DFT results

gas-phase reaction PMe2(hmds) → PMe2 + hmds, hmds: bis(trimethylsilyl)amido; PBE0-D3(BJ); d_reactant(P-N), leaving ligand 1.724 angstrom; summed Wiberg-Mayer bond order to the departing ligand 0.92; compliance-based force constant of the bond that breaks 344 N/m; Bader fragment charge of the leaving ligand before dissociation -0.70 e; electronic dissociation energy to unrelaxed fragments 359 kJ mol⁻¹
the gas-phase reaction PCl2(NiPr2) → PCl2 + NiPr2; PBE0-D3(BJ); d_reactant(P-N), leaving ligand 1.647 angstrom; summed Wiberg-Mayer bond order to the departing ligand 1.06; compliance-based force constant of the bond that breaks 486 N/m; Bader fragment charge of the leaving ligand before dissociation -0.64 e; electronic dissociation energy to unrelaxed fragments 329 kJ mol⁻¹